First-principles data

* rutile SnO2 in No. 136: r2SCAN meta-GGA energy per atom referenced to the Cc structure -475.3 meV per atom